First-principles data

cubic Cu (Fm-3m), Ru_Cu–S_Cu defect pair, 108-site supercell, 4.48 Å apart, on lattice sites 4.37 Å apart, sharing 2 host neighbours / r2SCAN (remark: this method missed its lab check on indium's pairs in Cu and Ag) / E_bind (> 0 attractive, < 0 repulsive) 0.061 eV